Crystal, System, Functional, Remark, Result
isolated neutral O–Mo atom pair, "classical trajectories on the repulsive branch of the lowest potential curve found, at the stated c.m. energy", scalar-relativistic r2SCAN, not checked against measurements, momentum-transfer cross section (at 100 eV) 2.49 Å²; momentum-transfer cross section (at 300 eV) 1.57 Å²; momentum-transfer cross section (at 1000 eV) 0.797 Å²; momentum-transfer cross section (at 3000 eV) 0.359 Å²
an isolated pair of neutral Pd and Te atoms, "lowest electronic state found, classical scattering by the repulsive part of the potential, by centre-of-mass energy", scalar-relativistic MP2, not checked against measurements, momentum-transfer cross section (at 100 eV) 5.31 Å²
an isolated pair of neutral Ru and Rh atoms, "lowest electronic state found, classical scattering by the repulsive part of the potential, by centre-of-mass energy", scalar-relativistic MP2, "not checked against measurements; less sure, as one determinant describes the pair poorly; far from CCSD(T), as second order isn't enough", momentum-transfer cross section (at 100 eV) 4.44 Å²; momentum-transfer cross section (at 300 eV) 3.02 Å²; momentum-transfer cross section (at 1000 eV) 1.80 Å²; momentum-transfer cross section (at 3000 eV) 0.982 Å²
an isolated pair of neutral Cl and Mo atoms, "lowest electronic state found, classical scattering by the repulsive part of the potential, by centre-of-mass energy", scalar-relativistic LDA, not checked against measurements, momentum-transfer cross section (at 100 eV) 3.85 Å²; momentum-transfer cross section (at 300 eV) 2.38 Å²; momentum-transfer cross section (at 1000 eV) 1.21 Å²; momentum-transfer cross section (at 3000 eV) 0.585 Å²
isolated neutral Rb–Sb atom pair, "classical trajectories on the repulsive branch of the lowest potential curve found, at the stated c.m. energy", scalar-relativistic Hartree-Fock, not checked against measurements, momentum-transfer cross section (at 100 eV) 5.59 Å²; momentum-transfer cross section (at 300 eV) 3.37 Å²; momentum-transfer cross section (at 1000 eV) 1.84 Å²; momentum-transfer cross section (at 3000 eV) 0.964 Å²
isolated neutral Cl–K atom pair, "classical trajectories on the repulsive branch of the lowest potential curve found, at the stated c.m. energy", scalar-relativistic ωB97M-V, not checked against measurements, momentum-transfer cross section (at 100 eV) 3.54 Å²; momentum-transfer cross section (at 300 eV) 2.02 Å²; momentum-transfer cross section (at 1000 eV) 0.885 Å²; momentum-transfer cross section (at 3000 eV) 0.382 Å²
isolated neutral N–Sc atom pair, "classical trajectories on the repulsive branch of the lowest potential curve found, at the stated c.m. energy", scalar-relativistic r2SCAN, not checked against measurements; the basis may hold a barely bound electron too tightly, momentum-transfer cross section (at 300 eV) 1.16 Å²; momentum-transfer cross section (at 1000 eV) 0.520 Å²; momentum-transfer cross section (at 3000 eV) 0.207 Å²
isolated neutral O–Hg atom pair, "classical trajectories on the repulsive branch of the lowest potential curve found, at the stated c.m. energy", scalar-relativistic MP2, not checked against measurements, momentum-transfer cross section (at 100 eV) 3.12 Å²; momentum-transfer cross section (at 300 eV) 1.91 Å²; momentum-transfer cross section (at 1000 eV) 0.992 Å²; momentum-transfer cross section (at 3000 eV) 0.480 Å²
isolated neutral P–Y atom pair, "classical trajectories on the repulsive branch of the lowest potential curve found, at the stated c.m. energy", scalar-relativistic r2SCAN, not checked against measurements, momentum-transfer cross section (at 100 eV) 3.97 Å²; momentum-transfer cross section (at 300 eV) 2.34 Å²; momentum-transfer cross section (at 1000 eV) 1.11 Å²; momentum-transfer cross section (at 3000 eV) 0.528 Å²
an isolated pair of neutral Si and Re atoms, "lowest electronic state found, classical scattering by the repulsive part of the potential, by centre-of-mass energy", scalar-relativistic CCSD(T), "not checked against measurements; less sure, as one determinant describes the pair poorly", momentum-transfer cross section (at 100 eV) 3.95 Å²; momentum-transfer cross section (at 300 eV) 2.43 Å²
isolated neutral Zn–Bi atom pair, "classical trajectories on the repulsive branch of the lowest potential curve found, at the stated c.m. energy", scalar-relativistic Hartree-Fock, not checked against measurements, momentum-transfer cross section (at 100 eV) 4.87 Å²; momentum-transfer cross section (at 300 eV) 3.15 Å²; momentum-transfer cross section (at 1000 eV) 1.79 Å²; momentum-transfer cross section (at 3000 eV) 0.984 Å²
isolated neutral Ge–Br atom pair, "classical trajectories on the repulsive branch of the lowest potential curve found, at the stated c.m. energy", scalar-relativistic MP2, not checked against measurements, momentum-transfer cross section (at 100 eV) 4.07 Å²; momentum-transfer cross section (at 300 eV) 2.49 Å²; momentum-transfer cross section (at 1000 eV) 1.39 Å²
isolated neutral He–Ga atom pair, "classical trajectories on the repulsive branch of the lowest potential curve found, at the stated c.m. energy", scalar-relativistic ωB97M-V, not checked against measurements, momentum-transfer cross section (at 100 eV) 1.31 Å²; momentum-transfer cross section (at 300 eV) 0.611 Å²; momentum-transfer cross section (at 1000 eV) 0.234 Å²; momentum-transfer cross section (at 3000 eV) 0.0851 Å²
isolated neutral Y–Re atom pair, "classical trajectories on the repulsive branch of the lowest potential curve found, at the stated c.m. energy", scalar-relativistic MP2, "not checked against measurements; less sure, as one determinant describes the pair poorly; far from CCSD(T), as second order isn't enough", momentum-transfer cross section (at 100 eV) 4.81 Å²; momentum-transfer cross section (at 300 eV) 3.23 Å²; momentum-transfer cross section (at 1000 eV) 1.89 Å²
isolated neutral Sr–Cs atom pair, "classical trajectories on the repulsive branch of the lowest potential curve found, at the stated c.m. energy", scalar-relativistic Hartree-Fock, not checked against measurements, momentum-transfer cross section (at 100 eV) 6.41 Å²; momentum-transfer cross section (at 300 eV) 3.74 Å²; momentum-transfer cross section (at 1000 eV) 1.93 Å²; momentum-transfer cross section (at 3000 eV) 1.02 Å²
isolated neutral Na–Kr atom pair, "classical trajectories on the repulsive branch of the lowest potential curve found, at the stated c.m. energy", scalar-relativistic r2SCAN, not checked against measurements, momentum-transfer cross section (at 100 eV) 3.34 Å²; momentum-transfer cross section (at 300 eV) 1.85 Å²; momentum-transfer cross section (at 1000 eV) 0.906 Å²; momentum-transfer cross section (at 3000 eV) 0.408 Å²
an isolated pair of neutral Ir and Hg atoms, "lowest electronic state found, classical scattering by the repulsive part of the potential, by centre-of-mass energy", scalar-relativistic r2SCAN, not checked against measurements, momentum-transfer cross section (at 100 eV) 5.86 Å²; momentum-transfer cross section (at 300 eV) 3.89 Å²; momentum-transfer cross section (at 1000 eV) 2.31 Å²; momentum-transfer cross section (at 3000 eV) 1.35 Å²
isolated neutral C–Tl atom pair, "classical trajectories on the repulsive branch of the lowest potential curve found, at the stated c.m. energy", scalar-relativistic Hartree-Fock, not checked against measurements, momentum-transfer cross section (at 100 eV) 2.99 Å²; momentum-transfer cross section (at 300 eV) 1.74 Å²; momentum-transfer cross section (at 1000 eV) 0.871 Å²; momentum-transfer cross section (at 3000 eV) 0.403 Å²
isolated neutral O–Ta atom pair, "classical trajectories on the repulsive branch of the lowest potential curve found, at the stated c.m. energy", scalar-relativistic r2SCAN, not checked against measurements, momentum-transfer cross section (at 100 eV) 2.70 Å²; momentum-transfer cross section (at 300 eV) 1.71 Å²; momentum-transfer cross section (at 1000 eV) 0.907 Å²; momentum-transfer cross section (at 3000 eV) 0.442 Å²
isolated neutral Na–Mo atom pair, "classical trajectories on the repulsive branch of the lowest potential curve found, at the stated c.m. energy", scalar-relativistic CCSD(T), "not checked against measurements; less sure, as one determinant describes the pair poorly", momentum-transfer cross section (at 100 eV) 3.47 Å²; momentum-transfer cross section (at 300 eV) 1.92 Å²; momentum-transfer cross section (at 1000 eV) 0.953 Å²; momentum-transfer cross section (at 3000 eV) 0.447 Å²
isolated neutral Nb–Rh atom pair, "classical trajectories on the repulsive branch of the lowest potential curve found, at the stated c.m. energy", scalar-relativistic MP2, "not checked against measurements; less sure, as one determinant describes the pair poorly; far from CCSD(T), as second order isn't enough", momentum-transfer cross section (at 100 eV) 4.40 Å²; momentum-transfer cross section (at 300 eV) 2.98 Å²; momentum-transfer cross section (at 1000 eV) 1.77 Å²; momentum-transfer cross section (at 3000 eV) 0.943 Å²
isolated neutral Sn–Lu atom pair, "classical trajectories on the repulsive branch of the lowest potential curve found, at the stated c.m. energy", scalar-relativistic Hartree-Fock, not checked against measurements, momentum-transfer cross section (at 100 eV) 5.61 Å²; momentum-transfer cross section (at 300 eV) 3.54 Å²; momentum-transfer cross section (at 1000 eV) 2.01 Å²; momentum-transfer cross section (at 3000 eV) 1.13 Å²
isolated neutral S–V atom pair, "classical trajectories on the repulsive branch of the lowest potential curve found, at the stated c.m. energy", scalar-relativistic PBE0, not checked against measurements, momentum-transfer cross section (at 100 eV) 3.11 Å²; momentum-transfer cross section (at 300 eV) 1.87 Å²; momentum-transfer cross section (at 1000 eV) 0.891 Å²; momentum-transfer cross section (at 3000 eV) 0.398 Å²
isolated neutral Ne–Pd atom pair, "classical trajectories on the repulsive branch of the lowest potential curve found, at the stated c.m. energy", scalar-relativistic r2SCAN, not checked against measurements, momentum-transfer cross section (at 100 eV) 3.19 Å²; momentum-transfer cross section (at 300 eV) 1.88 Å²; momentum-transfer cross section (at 1000 eV) 0.942 Å²; momentum-transfer cross section (at 3000 eV) 0.443 Å²